- BaLaMnNbO6 [P1], neutral O vacancy (site 1 of 6), 30-atom cell: r²SCAN (remark: not the ground state) M_tot per cell 13 μ_B, largest single-site spin moment (m_max) 4.270 μ_B
- rhombohedral Fe4CoGe2 [R-3m, no. 166], neutral Ge vacancy (V_Ge), 28-site supercell: GGA-PBEsol (remark: doubtful) M_tot per cell 33.98 μ_B
- orthorhombic GaAl7As8 [Amm2, no. 38], neutral As vacancy (V_As) (site 3 of 5), 64-site supercell: r²SCAN+D3(BJ) M_tot per cell 1 μ_B, largest single-site spin moment (m_max) 0.085 μ_B
- monoclinic Co2P2O7 [P2_1/c, no. 14], neutral O vacancy (V_O) (site 1 of 4), 44-site supercell: r²SCAN+rVV10 (remark: not the ground state) M_tot per cell 24 μ_B, largest single-site spin moment (m_max) 2.690 μ_B
- monoclinic KGeH3 [P2_1/m, no. 11], Ge-site Sb (Sb_Ge), on 1 of 6 sublattice sites: HSE (remark: doubtful: two programs disagree under PBEsol) M_tot per cell 1 μ_B
- β-Y2Si2O7, Y-site Ba (Ba_Y), on 1 of 6 sublattice sites: BLYP M_tot per cell 0.992 μ_B, largest single-site spin moment (m_max) 0.217 μ_B
- monoclinic SrCaPb2Te4 [P2/m, no. 10], Pb-site Bi (Bi_Pb) (site 1 of 2), on 1 of 8 sublattice sites: GGA-PBEsol (remark: doubtful) M_tot per cell 0.161 μ_B, largest single-site spin moment (m_max) 0.054 μ_B
- monoclinic NbCl3Br [C2/m, no. 12], neutral Br interstitial (Br_i), 30-site supercell: rVV10 M_tot per cell 1 μ_B, largest single-site spin moment (m_max) 0.335 μ_B
- LaSb5O12 [R-3m], Pb substituting for Sb (6-fold site), 1 in 10: r²SCAN+rVV10 M_tot per cell 1 μ_B, largest single-site spin moment (m_max) 0.078 μ_B
- tetragonal MgC2 [P4_2/mnm, no. 136], Mg-site Ru (Ru_Mg), Ru doping level: 25%: GGA-PBEsol (remark: doubtful) M_tot per cell 0.369 μ_B, largest single-site spin moment (m_max) 0.250 μ_B
- rhombohedral CdZnO2 [R3m, no. 160], neutral Zn vacancy (V_Zn) (site 2 of 2), 32-site supercell: N12 M_tot per cell 1.998 μ_B, largest single-site spin moment (m_max) 0.404 μ_B
- monoclinic Cd3Zn4O7 [Cm, no. 8], Zn-site Ni (Ni_Zn) (site 4 of 4), on 1 of 8 sublattice sites: GGA-PBEsol (remark: doubtful: it relaxed to a cell whose proportions differ from the given one's by over 8%) M_tot per cell 2.163 μ_B, largest single-site spin moment (m_max) 1.562 μ_B
- InGa4Al2As7 [R3m], neutral As vacancy (site 3 of 7), 42-atom cell: PBE0 (remark: doubtful) M_tot per cell 0.500 μ_B, largest single-site spin moment (m_max) 0.056 μ_B
- alpha-AlF3, F-site O (O_F), on 1 of 24 sublattice sites: GGA-PBEsol M_tot per cell 1 μ_B, largest single-site spin moment (m_max) 0.709 μ_B
- orthorhombic SrCaMgPAs [Cmc2_1, no. 36], P-site Si (Si_P), on 1 of 6 sublattice sites: r²SCAN M_tot per cell 1 μ_B, largest single-site spin moment (m_max) 0.331 μ_B
- sillimanite (Al2SiO5), Si-site As (As_Si), on 1 of 4 sublattice sites: GGA-PBEsol (remark: doubtful: the cell isn't fully relaxed) M_tot per cell 0.998 μ_B, largest single-site spin moment (m_max) 0.174 μ_B